Calculated properties

Ag6AsPS6 (R3, No. 146), under an applied pressure of 0.5 GPa / vdW-DF2 / orientationally averaged effective hole mass (harmonic average): 0.765 m_0